First-principles data

PBEsol on r2SCAN+rVV10 geometries run on free-standing Hf0.5Zr0.5O2 slab (parent phase: tetragonal P42/nmc, orientation: (100), cation layers: 8), indices based on a 3.6 × 3.6 × 5.2 Å unit cell, layered Hf/Zr ordering, 1 adsorbed H2O per face, 37 Å² surface cell (remark: the same calculation in r2SCAN+rVV10 missed its lab check; it may have no barrier to the lower form; rough, as the bare film leaves this phase; only metastable) finished: binding energy per adsorbed H2O relative to the pristine film (negative for favorable binding) = -1.322 eV
HSE06 on r2SCAN+rVV10 geometries run on free-standing ZrO2 slab (parent phase: polar orthorhombic Pca21, orientation: (011), cation layers: 8), polar c axis, Cl⁻ adsorption on the positive face and H⁺ adsorption on the negative face, 1 of each per 38 Å² surface cell (remark: not checked against measurements; rough, as the bare film leaves this phase) finished: formation energy per pair of surface charges from the clean film and HCl (negative when energetically favoured) = -0.957 eV